DFT results

Q: What does WC give for BaSr (Fd-3m)?
A: The density of states within about 0.2 eV of the Fermi level is 1.612 states/eV per atom and the mean Fermi velocity is 2.171 10⁵ m/s.

Task: estimate the r2SCAN result for Ca1 N2 Ti1 (R$\bar{3}$m).
Answer: density 4.154 g/cm³, mean distance to the nearest neighbour 2.199 Å, lattice constant a 3.130 Å, lattice constant c 16.39 Å and mean distance from the Ti site to its 6 nearest neighbours 2.125 Å

Task: estimate the PBEsol result for antifluorite Li$_2$Te (-0.5% (001) biaxial strain).
Answer: static permittivity 8

Task: estimate the HSE06 result for Al2 Ga1 Zr1 (I4/mmm) (remark: without LO-TO splitting).
Answer: top optical phonon 297 cm⁻¹

Q: What does PBEsol give for Cd1 F2 Se2 Sr2 (P$\bar{4}$m2)?
A: The lowest optical phonon at the zone centre (negative if imaginary) is 60.87 cm⁻¹, the mean electronic relative permittivity is 4.983 and the long-wavelength refractive index (mean over directions) is 2.232.

Task: estimate the HSE12+SOC result for As2 Ba1 O8 Zr1 (C2/m) (fixed BaTiAs$_2$O$_8$ cell).
Answer: computed band gap 6.5 eV

Q: What does PBEsol give for K2YTlI6 (R3)?
A: The energy of formation is -1.4 eV per atom.

Task: estimate the PBEsol result for Pd3 Pt4 Si1 (I4/mmm) (+2.25% shear, axes [110] and [001]) (remark: without LO-TO splitting).
Answer: top optical phonon 256 cm⁻¹

Q: What does PET-OMAD-S (machine-learned potential) give for Al1 B2 N3 (Imm2) (at p = 8 GPa)?
A: The volume is 7 Å³ per atom.

Task: estimate the HSE03+SOC result for Al1 Au1 Ti1 Zn1 (F$\bar{4}$3m).
Answer: lowest optical phonon at the zone centre (negative if imaginary) 99.99 cm⁻¹

Task: estimate the HSEsol result for GeSi9C2 (Pmm2).
Answer: volume 16 Å³ per atom

Task: estimate the HSE06 result for Ge1 Nb2 O8 Sr1 (C2/m) ((001) in-plane biaxial strain of -3%, no out-of-plane cell relaxation).
Answer: lowest optical phonon at the zone centre (negative if imaginary) 47.74 cm⁻¹

Task: estimate the HSE06 result for Au1 Cl3 Na4 (Pm$\bar{3}$m).
Answer: volume 24 Å³ per atom

Q: What does PBEsol give for Co2 Zn1 Zr1 (I4/mmm) (fixed VCo$_2$Zn cell) (remark: without LO-TO splitting)?
A: The top optical phonon is 306 cm⁻¹.

Task: estimate the r2SCAN result for MgTlF$_3$ fluoroperovskite (at p = 2 GPa).
Answer: static permittivity 14

Q: What does r2SCAN give for Mo1 Si1 (P4/nmm)?
A: The resistivity times mean free path, ρλ (in the basal plane) is 16.99 10⁻¹⁶ Ω m² and the resistivity times mean free path, ρλ (along c) is 22.51 10⁻¹⁶ Ω m².